First-principles data

Q: What does optPBE-vdW give for AsAu₅Ti (P4/mmm, tetragonal) (remark: doubtful: it includes the strain energy of another functional's geometry)?
A: The formation energy is -0.03 eV/atom.

Q: What does LDA give for Ru3Cu (Pmm2) (remark: doubtful: it includes the strain energy of another functional's geometry)?
A: The formation energy is 0.27 eV/atom.